DFT results

With B2GP-PLYP-D3(BJ)//ωB97X-D3(BJ), we obtain for the gas-phase dissociative electron attachment e⁻ + GaH(OH) → GaH + OH⁻ (remark: not checked against measurements) a thermochemical threshold energy at 0 K of 1.23 eV.